Simulation summary

Crystal, Symmetry, System, Functional, Remark, Result
GaBNP, "P3m1, no. 156", biaxially strained by -1.5% in the (10-10) plane, vdW-DF-cx, -, calculated smallest direct gap 0.504 eV
CrB-type YGe, Cmcm, -3.6% uniaxial strain along [100], AM05, -, "density of states within about 0.2 eV of the Fermi level 0.558 states/eV per atom; mean Fermi velocity 4.229 10⁵ m/s; uniaxial stress, positive in tension -4.315 GPa"
Hf2TeSe, "Imma, no. 74", -, DFT-r2SCAN, doubtful: it includes the strain energy of another functional's geometry, energy of mixing from HfTe and HfSe in the P4/nmm structure 7.738 meV/atom
ReIr5, "Cmmm, no. 65", biaxially strained by +3% in the (001) plane, PET-OMAD-S (machine-learned potential), -, lowest optical phonon at the zone centre (negative if imaginary) 61.38 cm⁻¹
B2 NiMn, -, "under uniaxial strain of +4.5% in the [001] direction, other dimensions fixed", DFT-r2SCAN, -, "density of states within about 0.2 eV of the Fermi level 0.436 states/eV per atom; mean Fermi velocity 4.786 10⁵ m/s; spin polarisation near the Fermi level -25.75 %; largest spin moment on one atom 3.917 μB; energy relative to the unstrained cell 14.63 meV/atom; uniaxial stress, positive in tension 7.962 GPa"
YTiIr2Al, "I-4m2, no. 119", -, optB88-vdW, -, volume 18.6 Å³/atom
Cu4ZrS4, "I-42m, no. 121", "+1.6% (110) biaxial strain, out-of-plane dimension fixed", DFT-r2SCAN, without LO-TO splitting, top optical phonon 411 cm-1
Hf6PtAl2, P-62m, at 8 GPa, rVV10, -, volume 19.3 Å³/atom